Q: What does rev-vdW-DF2 give for adsorbed CH$_{3}$ on Rh(211) (cyclopentadienyl precoverage 1.7 nm⁻²) (1.78 nm² cell) (remark: the search may have missed a lower arrangement of the layer)?
A: The net Bader charge on the adsorbate is -0.22 e, the work function change on adsorption is -0.07 eV and the highest harmonic wavenumber of the adsorbate is 3001 cm-1.

Task: estimate the rev-vdW-DF2 result for SiH$_{2}$CH$_{3}$ on silicon-terminated CoSi$_{2}$(111) with a pre-existing N,N′-diisopropylacetamidinate (iPr-amd) coverage of 1.3 per nm² (1.49 nm² cell, iPr-amd: N,N'-diisopropylacetamidinate).
Answer: net Bader charge on the adsorbate -0.05 e, work function change on adsorption -0.22 eV and highest harmonic wavenumber of the adsorbate 3028 cm-1

Q: What does rev-vdW-DF2 give for Cu(CH3C(O)CHC(CH2)O)(P(CH3)3) adsorbed on Al/Cu-terminated θ-CuAl2(101) (remark: some starts fell apart, so it may be short-lived)?
A: The net Bader charge on the adsorbate is -1.99 e, the work function change on adsorption (one adsorbate per 1.88 nm²) is -0.93 eV and the highest harmonic wavenumber of the adsorbate is 3112 cm-1.

Q: What does rev-vdW-DF2 give for O$_{3}$ adsorbed on the (10$\bar{1}$5) surface of ruthenium precovered with 1.2 dmpd per nm² (1.69 nm² cell, dmpd: 2,4-dimethylpentadienyl) (remark: an adsorbed state may be short-lived; it may split as it lands)?
A: The net Bader charge on the adsorbate is -0.93 e, the work function change on adsorption is 0.27 eV and the highest harmonic wavenumber of the adsorbate is 763 cm-1.

Q: What does rev-vdW-DF2 give for ring-closed CH$_{2}$CH$_{2}$CH$_{2}$CH$_{2}$CH adsorbed on the aluminum-terminated (100) face of NiAl?
A: The net Bader charge on the adsorbate is -0.80 e, the work function change on adsorption (one adsorbate per 1.0 nm²) is -0.36 eV and the highest harmonic wavenumber of the adsorbate is 2995 cm-1.

Q: What does rev-vdW-DF2 give for atomic C coadsorbed with a pre-existing CO adlayer (3.0 nm⁻²) on Si-terminated Mo$_{3}$Si(110) (1.35 nm² cell)?
A: The net Bader charge on the adsorbate is -1.40 e, the work function change on adsorption is 0.09 eV and the highest harmonic wavenumber of the adsorbate is 541 cm-1.

Q: What does rev-vdW-DF2 give for adsorbed O atom on F-precovered Mo(321), F precoverage 10.8 × 10¹⁴ cm⁻² (1.11 nm² cell)?
A: The net Bader charge on the adsorbate is -1.03 e, the work function change on adsorption is 0.27 eV and the highest harmonic wavenumber of the adsorbate is 533 cm-1.

Task: estimate the rev-vdW-DF2 result for an adsorbed F atom on the mixed Al–Rh termination of RhAl(110) in the presence of preadsorbed C (7.9 atoms nm⁻²) (1.01 nm² cell) (remark: the surface itself rearranges; the layer rearranges into a higher form than its reference, and a lower one may exist; an adsorbed state may be short-lived; the layer has a lower arrangement that the search missed; may include a further rebuilding of the surface; the layer is metastable).
Answer: net Bader charge on the adsorbate -0.87 e, work function change on adsorption 0.48 eV and highest harmonic wavenumber of the adsorbate 621 cm-1

Task: estimate the rev-vdW-DF2 result for cyclo[C(CH)CCCHCH(O)] adsorbed on Ir(100).
Answer: net Bader charge on the adsorbate -1.12 e, work function change on adsorption (one adsorbate per 1.19 nm²) -0.59 eV and highest harmonic wavenumber of the adsorbate 3079 cm-1

Task: estimate the r2SCAN+rVV10 result for RuCp2 adsorbed on bare NiSi(010), in the setting Pnma, whose b is the shortest axis (coverage 0.89 per nm², intact) (remark: partly dissociated, with a bond stretched by over 18%; the thin slab distorts; the surface is metastable, as it has a lower form).
Answer: net Bader charge on the adsorbate -0.76 e and work function change on adsorption -1.08 eV

Task: estimate the rev-vdW-DF2 result for atomic H adsorbed on Al-terminated RuAl(100) precovered with 2.5 Me-amd per nm² (1.61 nm² cell, Me-amd: N,N'-dimethylacetamidinate).
Answer: net Bader charge on the adsorbate -0.76 e, work function change on adsorption 0.18 eV and highest harmonic wavenumber of the adsorbate 1560 cm-1

Task: estimate the rev-vdW-DF2 result for Co(acac)3 adsorbed on Co/Si-terminated CoSi(100) precovered with 14.1 Si per nm² (1.56 nm² cell, acac: acetylacetonate) (remark: the surface itself rearranges).
Answer: net Bader charge on the adsorbate -1.65 e, work function change on adsorption -0.90 eV and highest harmonic wavenumber of the adsorbate 3102 cm-1